Ti (P63/mmc), triangular 15-atom Ti island on the (0001) surface, unreconstructed, one layer high on the crystal's own sites, 6×6 cell, bounded by A steps (square microfacets) | GGA-PBEsol | relaxation energy (unrelaxed minus relaxed) 2.10 eV | average bond length in the island 2.839 Å | avg. height w.r.t. the clean terrace level 2.24 Å